Computed values

transition-state theory on rev-vdW-DF2//r2SCAN+rVV10 gives the reaction Ru(tmm)(CO)3 → Ru(tmm)(CO)2* + CO (Ru(tmm)(CO)3 = tricarbonyl(trimethylenemethane)ruthenium) at a full inhibitor layer of bis(dimethylamino)dimethylsilane (bound by SiMe2(NMe2)2 + H* → SiC4H12N* + C2H7N; 2.0 per nm²) on β-Si3N4(0001) with 6.0 OH and 6.0 NH per nm² (1.50 nm² cell, gas at 10 Pa) (remark: not checked against measurements; from a constrained structure, not a true saddle; the final products' energy is unknown; the slab has a lower form; with estimated vibrations) a log10 of the net rate per site in s⁻¹ at 150 °C, for this reaction in the absence of competing ones of -42.5, a log10 of the net rate per site in s⁻¹ at 250 °C, for this reaction in the absence of competing ones of -34.4 and a log10 of the net rate per site in s⁻¹ at 350 °C, for this reaction in the absence of competing ones of -28.9. transition-state theory on ωB97M-V//r2SCAN+rVV10 predicts that the reaction MeSH → SMe* + H* (by S-H scission; MeSH = methanethiol) on amorphous Al2O3 surface bearing 7.2 OH groups per nm² (at a gas pressure of 10 Pa, in a 1.11 nm² simulation cell) (remark: r2SCAN+rVV10 missed its lab check on sticking probabilities; one patch of a glass that a learned potential made; the product can fall back, so it assumes a further step that takes 1 s; the slab has a lower form; with estimated vibrations) has a log10 of the net rate per site in s⁻¹ at 150 °C, for this reaction in the absence of competing ones of -8.7, a log10 of the net rate per site in s⁻¹ at 250 °C, for this reaction in the absence of competing ones of -9.4, a log10 of the net rate per site in s⁻¹ at 350 °C, for this reaction in the absence of competing ones of -9.9 and a log10 of the net rate per site in s⁻¹ at 450 °C, for this reaction in the absence of competing ones of -10.2. transition-state theory on ωB97M-V//r2SCAN+rVV10 gives the reaction O-H* + Ru(tmm)(CO)3 → O-Ru(CO)3(tmm·H)* (Ru(tmm)(CO)3 = tricarbonyl(trimethylenemethane)ruthenium) at a full inhibitor layer of butanoic acid (bound by nPrCOOH + OH* → C4H7O2* + H2O; 3.4 per nm²), less one molecule per cell, on amorphous SiO2 with 4.1 OH per nm² (1.45 nm² cell, gas at 10 Pa) (remark: not checked against measurements; an unconfirmed saddle; one patch of a glass that a learned potential made; the product can fall back, so it assumes a further step that takes 1 s; the slab has a lower form; with estimated vibrations) a log10 of the net rate per site in s⁻¹ at 150 °C, for this reaction in the absence of competing ones of -6.0, a log10 of the net rate per site in s⁻¹ at 250 °C, for this reaction in the absence of competing ones of -6.5 and a log10 of the net rate per site in s⁻¹ at 350 °C, for this reaction in the absence of competing ones of -7.8. transition-state theory on optB88-vdW//r2SCAN+rVV10 gives the reaction C4H9S* + H2 → BuSH + H* at a full inhibitor layer of butanethiol (bound by BuSH → C4H9S* + ½ H2; 5.7 per nm²) on Ru(0001) (clean surface) (at a gas pressure of 10 Pa, in a 1.57 nm² simulation cell) (remark: r2SCAN+rVV10 missed its lab check on layers' densities and losses; a higher saddle may lie on the way; a lower path may exist; the loss may only thin the layer; the saddle may be that of another motion) a log10 of the net rate per site in s⁻¹ at 150 °C, for this reaction in the absence of competing ones of -11.8, a log10 of the net rate per site in s⁻¹ at 250 °C, for this reaction in the absence of competing ones of -7.9, a log10 of the net rate per site in s⁻¹ at 350 °C, for this reaction in the absence of competing ones of -5.3 and a log10 of the net rate per site in s⁻¹ at 450 °C, for this reaction in the absence of competing ones of -3.4. transition-state theory on rev-vdW-DF2//r2SCAN+rVV10 gives the reaction [C5H7O2]* + HfCp(NMe2)3 → NMe2* + [C5H7O2]Hf(C5H5)(NMe2)2* (HfCp(NMe2)3 = (cyclopentadienyl)tris(dimethylamido)hafnium) at a full inhibitor layer of acetylacetone (enol) (bound by Hacac + OH* → C5H7O2* + H2O; 3.3 per nm²), less one molecule per cell, on amorphous HfO2 surface bearing 6.7 OH groups per nm² (at a gas pressure of 10 Pa, in a 1.19 nm² simulation cell) (remark: not checked against measurements; a higher saddle may lie on the way; from a constrained structure, not a true saddle; one patch of a glass that a learned potential made; other bonds change too; with estimated vibrations) a log10 of the net rate per site in s⁻¹ at 150 °C, for this reaction in the absence of competing ones of -30.9, a log10 of the net rate per site in s⁻¹ at 250 °C, for this reaction in the absence of competing ones of -25.9 and a log10 of the net rate per site in s⁻¹ at 350 °C, for this reaction in the absence of competing ones of -22.5.